Calculated properties

r²SCAN run on Ti3Fe2Ga3 [P-62m] finished: DOS within ~0.4 eV of EF = 0.671 states/eV per atom, maximum zone-centre phonon frequency ω_max of the modelled cell = 284.7 1/cm
LDA run on Hf3SnSe8 [P2] finished: calculated band gap = 0.00 eV
optB88-vdW run on PbSi4C4Sn [P3m1] finished: calculated band gap = 0.00 eV
LAK run on TaVSi [Imma] finished: mean atomic volume = 14.7 Å3/atom
HSE06 run on Sn3NbGa2N2 [P3m1] finished: formation enthalpy = 0.13 eV per atom
r²SCAN run on ZrCoPtZn [F-43m], keeping the ZrCoNiZn lattice finished: lowest Γ-point phonon frequency excluding acoustic modes (imaginary reported as negative) = 183.9 1/cm
r²SCAN run on SiN2 [Pa-3] finished: Poisson's ratio (Voigt–Reuss–Hill average) = 0.111, polycrystalline P-wave velocity = 14.08 km/s, transverse wave speed cT in a polycrystalline solid = 9.317 km/s, Debye temperature derived from elastic moduli = 1565 K
r²SCAN run on CdHgSe2 [I-42d] finished: elastic tensor component C33 = 61.78 GPa, elastic tensor component C44 = 21.49 GPa, Poisson's ratio (Voigt–Reuss–Hill average) = 0.371, polycrystalline P-wave velocity = 3.241 km/s, transverse wave speed cT in a polycrystalline solid = 1.467 km/s, Debye temperature derived from elastic moduli = 159.7 K
GGA-PBEsol run on SrPb4Se5 [Immm] finished: directional harmonic mean hole mass ⟨1/mh*⟩⁻¹ = 0.177 m₀, G_VRH = 28.21 GPa, VRH Young's modulus = 71.68 GPa, Poisson's ratio (Voigt–Reuss–Hill average) = 0.271, polycrystalline P-wave velocity = 3.440 km/s, transverse wave speed cT in a polycrystalline solid = 1.930 km/s
GFN1-xTB (tight binding) run on B5N3P2 [Cm] (remark: doubtful) finished: calculated band gap = 0.00 eV
r²SCAN run on chalcopyrite-type zinc silicon phosphide, +1.5% biaxial (001) strain at constant perpendicular cell length finished: energy relative to the unstrained structure = 5.256 meV atom⁻¹, avg. in-plane stress (+ = tension) = 2.974 GPa
PET-MAD-S 1.6 (machine-learned potential) run on fluorite cadmium fluoride, uniaxial [111] strain of -2.25% finished: energy relative to the unstrained structure = 1.616 meV atom⁻¹, uniaxial tensile stress (negative in compression) = -1.794 GPa